Formula	Space group	System	Functional	Remark	Result
threefold-coordinated Ge atom bonded to two Ge and one O, close to the Al2O3/Ge(001) interface	-	0.9 Å into the Ge from interface 1, the upper (001) face of Ge against Al2O3, total charge 0, reaction: Ge• + H2 → Ge-H + H	LC-ωPBE	one path at one site in one model; the released atom ends up bonded, not free; not checked against measurements	energy barrier from the initial state to the transition state 1.07 eV
(0001) face of beta-Si3N4 carrying 6.0 OH and 6.0 NH groups per square nanometer	-	etch step (*N)2(*NH)Si(OH) + HCl(g) → (*N)2(*NH)SiCl + H2O(g) (HCl replacing OH), 1.50 nm² cell	HSE06-D3(BJ)//r2SCAN+rVV10	r2SCAN+rVV10 missed its lab check on barriers; a lower path may exist; the surface is metastable, as it has a lower form	intrinsic activation barrier (referenced to the adsorbed reactants) 1.88 eV; transition state energy E_TS referenced to the free reactants 1.52 eV; ΔE‡_rev (adsorbed products → TS) 1.72 eV
gaseous gallium trifluoride (GaF3)	-	F atom (bonded to Ga; one of 3 alike), isolated molecule	r2SCAN+rVV10	-	bonded F–Ga distance 1.72 Å
gas-phase reaction Sn(SiH3)Cl3 → SnCl3 + SiH3	-	-	a collision-limit estimate on r2SCAN-D4//PBE0-D3(BJ)	not checked against measurements	upper limit of log10 k∞ (k∞ in s⁻¹) at 200 °C -8.5; upper limit of log10 k∞ (k∞ in s⁻¹) at 300 °C -3.8; upper limit of log10 k∞ (k∞ in s⁻¹) at 400 °C -0.5
amorphous SiO2 with 4.1 OH per nm²	-	reaction O-H* + SiH2I2 → O-SiHI2* + H2, 1.45 nm² cell, gas at 10 Pa	transition-state theory on rev-vdW-DF2//r2SCAN+rVV10	this method missed its lab check on sticking probabilities; one patch of a glass that a learned potential made; the slab has a lower form; with estimated vibrations	log10(k/s⁻¹) from the adsorbed state at 250 °C -0.7
Ta in place of one Zr atom 4.3 Å below the Si-terminated ZrSi2(021) surface	-	axes c < a < b	RPBE on rescaled rev-vdW-DF2 geometries	the same calculation in rev-vdW-DF2 missed its lab check on pure metals	substitution energy E_sub (Ta on the Zr site, elemental solid reference states) 1.00 eV; E_seg (vs. equivalent site 4.6 Å deep, negative when this site is preferred) -0.01 eV
amorphous gallium zinc oxide with an atomic Ga:Zn ratio of 1:5	-	O atom (of a hydroxyl; neighbours Ga at 1.92 Å (which has 4 O), Zn at 2.01 Å (4 O); H at 0.985 Å; 0.99 Å from the defect) at interstitial H (charge -1; as a hydroxyl; nearest metals Ga at 2.4 Å, Zn at 2.5 Å, Zn at 2.5 Å, Zn at 2.6 Å and Zn at 3.0 Å)	r²SCAN	such values missed their lab check; a learned potential made the glass; it may ionize in a larger cell; metals trap two of the electrons, and in HSE06 such forms are almost never as stable as charge +1; includes a lasting rearrangement of the glass	¹⁷O quadrupolar coupling constant C_Q -5.09 MHz; η (EFG) 0.64
vapor-phase conversion of Ir(CH2CHCH2)(CO)3 and BH3 into IrH(CO)3 and BH2CH2CHCH2 by exchange of ligands	-	-	ωB97X-D3(BJ)	-	length of the reacting Ir–C bond in the first reactant 2.13 Å; Ir–C Mayer bond order in the first reactant (reacting bond) 1.79; first reactant's Hirshfeld charge on iridium 0.07 e; second reactant's reacting B–H bond length 1.20 Å; second-reactant Mayer bond order for the B–H bond that undergoes reaction 0.98; charge on the boron centre in the second reactant by Hirshfeld partitioning 0.18 e
4H-SiC	P63mc	vacancy-H pair (Va_Si–H_i), 4H polytype, charge -1, spin 1, on the hexagonal site of Si, about C3v symmetry, nucleus: Si with 4 C at 1.83 to 1.91 Å, 1.83 Å from the atom with the most spin, mean of 6 alike	r2SCAN on HSE06 geometries	the isotropic part lacks core polarization	Fermi-contact hyperfine coupling a for silicon-29 11.0 MHz; axial spin-dipolar term b of the ²⁹Si A-tensor (A∥ = a_iso + 2b) -0.43 MHz
amorphous Al2O3 with 7.2 F/nm²	-	ligand transfer F* + SiCl3(CH3) → Cl* + SiFCl2(CH3), which hands Cl to a top Al atom (originally bonded to 2 O and 2 F), 1.11 nm² cell	r2SCAN+rVV10	one patch of a glass that a learned potential made; the surface is metastable, as it has a lower form	atomic charge of the reacting Al atom at the transition state from Bader analysis 2.60 e; atomic charge of the reacting F atom at the transition state from Bader analysis -0.89 e; atomic charge of the reacting Si atom at the transition state from Bader analysis 2.97 e; atomic charge of the reacting Cl atom at the transition state from Bader analysis -0.78 e
TiC	Fm-3m	Ti-site Si (Si_Ti)	optB86b-vdW on r2SCAN geometries	not checked against measurements	Si impurity formation energy, referenced to bulk Si and bulk Ti 4.32 eV
polar orthorhombic (space group No. 29) HfO2 with La on 6.25% of cation sites, compensating V_O on 1.56% and uncompensated V_O on 3.12% of O sites	-	stress-free, one quasi-random Hf30La2O61 cell, single domain, axis 1 the long one and 3 along the polarization as counted from fluorite	HSE06	not checked against measurements	piezoelectric modulus d33 -2.4 pm/V; piezoelectric modulus d31 -4.0 pm/V; piezoelectric modulus d32 -1.6 pm/V; piezoelectric modulus d15 -3.9 pm/V; piezoelectric modulus d24 5.4 pm/V; effective thin-film piezoelectric constant d33,f, clamped in plane, along c -4.01 pm/V
O penetration into Ru(0001)	-	1.7 O atoms/nm², from its most stable site on the surface to that up to 2.15 Å deep	BEEF-vdW on rescaled rev-vdW-DF2 geometries	-	ZPE-uncorrected overall barrier 3.91 eV
gas-phase dissociation InMeEt⁻ → InMe + C2H5⁻	-	-	ωB97M-V//ωB97X-D3(BJ)	not checked against measurements	0 K dissociation energy 2.38 eV
clean Ge(001)-2×1 whose outermost atomic layer is Si	-	reaction SiH3CH3(g) → SiH2CH3* + H* (dissociative adsorption) at the two atoms of one dimer (bare Si and bare Si), 2.56 nm² cell	transition-state theory on HSE06-D3(BJ)//r2SCAN+rVV10	r2SCAN+rVV10 missed its lab check on barriers	log₁₀ of the rate of crossing the barrier from the gas, per free site, in s⁻¹, at p = 1 Torr and T = 300 °C 4.8; log₁₀ of the rate of crossing the barrier from the gas, per free site, in s⁻¹, at p = 1 Torr and T = 400 °C 4.4; log₁₀ of the rate of crossing the barrier from the gas, per free site, in s⁻¹, at p = 1 Torr and T = 500 °C 4.0; log10 of the rate coefficient in s⁻¹ for crossing the barrier out of the adsorbed state at 300 °C 9.8; log10 of the rate coefficient in s⁻¹ for crossing the barrier out of the adsorbed state at 400 °C 10.1; log10 of the rate coefficient in s⁻¹ for crossing the barrier out of the adsorbed state at 500 °C 10.4
amorphous oxide with a metal composition of In:Ga:Zn = 1:1:4	-	H atom (of a hydroxyl; nearest O at 0.971 and 2.39 Å; its O has Zn at 2.06 Å (which has 5 O), In at 2.12 Å (6 O)) at interstitial H (charge -1; as a hydroxyl; nearest metals In at 2.4 Å, Zn at 2.5 Å, In at 2.6 Å, Zn at 2.6 Å and Ga at 3.5 Å)	r²SCAN	such values missed their lab check, which had only other elements; a learned potential made the glass; it may ionize in a larger cell; metals trap two of the electrons, and in HSE06 such forms are almost never as stable as charge +1	²H C_Q 0.283 MHz; η (EFG) 0.03
4H-SiC(11-20)/SiO2 interface structure	-	C atom (bonded to 1 H at 1.10 Å and 3 Si at 1.83 to 1.86 Å; 0.8 Å into the 4H-SiC from the interface) in a stack	r2SCAN ΔSCF on HSE06 geometries	atoms' shifts narrowly missed their lab check; one small model of the interface	ΔE_B(C 1s) referenced to the average line position inside the 4H-SiC layer 0.03 eV
ordered Hf0.5Zr0.5O2	Pc	Ga-vacancy pair (Ga_Hf–Va_O), polar orthorhombic phase, Hf and Zr in alternate (001) planes, charge -1, on the O site with 2 Hf at 2.04 to 2.14 Å and 1 Zr at 2.17 Å	r²SCAN	-	atoms-in-molecules (AIM) charge of one hafnium atom 4.0 Å from the defect's center 2.66 e; atoms-in-molecules (AIM) charge of one zirconium atom 4.1 Å from the defect's center 2.68 e; atoms-in-molecules (AIM) charge of one hafnium atom 4.8 Å from the defect's center 2.66 e
Si-rich a-SiN:H with 13 at.% H (Si52N56H16 model)	-	reaction Si-H + H2O → Si-OH + H2 of one molecule with one Si-H bond, at one 1.49 Å bond picked for a low transition state, with the attacked Si bonded to 1 H, 2 N and 1 Si, and the leaving H to 1 Si	PBE0-D3(BJ) on r2SCAN+rVV10 geometries	barely checked against measurements; the glass is a bond-switching model; probably about 0.2 eV too low, to judge by coupled cluster on molecules	transition-state energy relative to the gas-phase molecule and pristine glass 0.73 eV; activation energy E_a from the lowest-energy pre-reaction state at the bond 0.72 eV
clean Cu(111) surface versus an a-SiO2 surface with 4.1 OH groups per nm²	-	initial uptake of isopropoxodimethylaluminium after the inhibitor acetylacetone (enol) (100 Pa; a full layer wherever it stays), precursor at 10 Pa	transition-state theory on optB88-vdW//r2SCAN+rVV10 (no better than guessing on published processes)	r2SCAN+rVV10 missed its lab check on sticking probabilities; first steps on ideal surfaces, not a film's selectivity; one patch of a glass that a learned potential made; the reference surface relaxed to a lower form; the slab has a lower form; this approach missed its lab check on selectivity; uptake on Cu(111) is rough; uptake on SiO2 may be too high	base-10 logarithm of the uptake rate on Cu(111) relative to SiO2 at 150 °C -0.1; base-10 logarithm of the uptake rate on Cu(111) relative to SiO2 at 250 °C -0.6
Be/O co-substituted wurtzite Al0.75Sc0.25N (8.33% of cation sites Be, 8.33% of anion sites O)	-	stress-free, one quasi-random Al32Sc12Be4N44O4 cell, single domain	r²SCAN	not checked against measurements	C11 298 GPa; C12 128 GPa; C13 116 GPa; C33 235 GPa; C44 101 GPa
isolated system of one neutral carbon atom and one neutral indium atom	-	lowest electronic state found, relative to the separate atoms	scalar-relativistic ωB97M-V	not checked against measurements	pair interaction energy at an interatomic distance of 0.15 Å 9679.0 eV; pair interaction energy at an interatomic distance of 0.2 Å 5678.4 eV; pair interaction energy at an interatomic distance of 0.25 Å 3554.5 eV; pair interaction energy at an interatomic distance of 0.3 Å 2328.6 eV; pair interaction energy at an interatomic distance of 0.35 Å 1597.2 eV; pair interaction energy at an interatomic distance of 0.4 Å 1143.1 eV
electron-impact ion-pair formation from gas-phase NClBr giving NBr⁺ and Cl⁻	-	-	B2GP-PLYP-D3(BJ)//ωB97X-D3(BJ)	not checked against measurements; spin-contaminated	reaction threshold energy from thermochemistry at 0 K 9.08 eV
La3HfBi5	P63/mcm	r2SCAN structure	HSE06 + Boltzmann transport with a constant mean free path	the same calculation in r2SCAN missed its lab check; without dispersion, so weakly bound layers or chains may lie too far apart; so anisotropic that a polycrystal's value can lie far from the mean	ordinary R_H at 295 K (H ∥ a, low-field limit, negative if electron-like) 13.9 ×10⁻¹⁰ m³/C; ordinary Hall resistivity per unit field ρ_H/B at 295 K for weak B along c (negative for electron-like conduction) -6.47 ×10⁻¹⁰ m³/C; ordinary Hall effect (OHE) coefficient averaged over orientations at 295 K (weak field, negative for electrons) 7.14 ×10⁻¹⁰ m³/C
aqueous Si-F bond breaking on post-halogen-etch Si (Si(SiH3)3-F cluster) with H3PO4 as the attacking species	-	3 further explicit waters, etchant at 1 mol/L, associative path	ωB97M-V/SMD//B3LYP-D4	this method missed its lab check; in ωB97M-V/SMD it lies below a neighboring minimum, so is no barrier from that side	free energy of TS1 (Si–O formation with H transfer) relative to the isolated reactants at 25 °C 40.2 kJ/mol
Ruddlesden-Popper form of Sr3Ti2O7	-	(001) film at +3% biaxial strain, space group Cmc21, the ideal Ruddlesden-Popper cell's axes a ≤ b, single domain at 0 K and fixed strain	LDA	the same calculation in r2SCAN+rVV10 missed its lab check; the cell is polar, so this may be a frozen ferroelectric's response	smallest principal static dielectric constant ε_s,min 20.9; intermediate principal static relative permittivity 49.1; highest principal value of the static permittivity tensor 71.6
amorphous oxide with a metal composition of In:Ga:Zn = 2:1:1	-	In atom (bonded to 6 O at 2.14 to 2.40 Å), defect-free, quenched sample 1	LAK on r2SCAN geometries	such values missed their lab check, which had only other elements; a learned potential made the glass	nuclear quadrupole interaction constant C_Q(¹¹⁵In) -197 MHz
gaseous MoCl4(NEtMe)	-	name: tetrachloro(ethylmethylamido)molybdenum	ωB97X-D3(BJ)	-	zero-point vibrational energy (ZPVE) 3.187 eV
Cl_S–V_S complex with both defects in the same S plane of free-standing monolayer 2H-WS2	-	-	HSE06	not checked against measurements	binding energy E_b (energy cost of separating the pair) for neutral pair from neutral constituents 0.54 eV
NiSi	Pnma	MnP-type structure, axes b < a < c, in shear on (001) along [010], other stresses relaxed	GGA-PBEsol	not checked against measurements; not well converged with the k-mesh, so an early peak may not be real	critical engineering shear strain at the stress peak 10.5 %
clean Si(100)-p(2×2) surface with asymmetric dimers	-	Ta atom (bonded to 5 F, and to Si of the surface) of intact adsorbed TaF5, coverage 0.85 per nm²	PBEsol ΔSCF on r2SCAN+rVV10 geometries	its lab check passed, but had no case like this; partly dissociated, with a bond stretched by over 18%; its calibration, in a metal, may not carry over; less sure, as electrons probably drifted into a level that the hole pulls down; less sure for a transition metal in a compound	tantalum 4f7/2 ionisation energy referred to the adsorbate-free surface's vacuum level after calibration against a single measured line 31.65 eV
the gas-phase reaction TiCl2(NH2)2 → TiCl2(NH2) + NH2	-	-	a collision-limit estimate on PBE0-D3(BJ)	not checked against measurements	upper limit of log10 k∞ (k∞ in s⁻¹) at 200 °C -17.7; upper limit of log10 k∞ (k∞ in s⁻¹) at 300 °C -11.5; upper limit of log10 k∞ (k∞ in s⁻¹) at 400 °C -7.2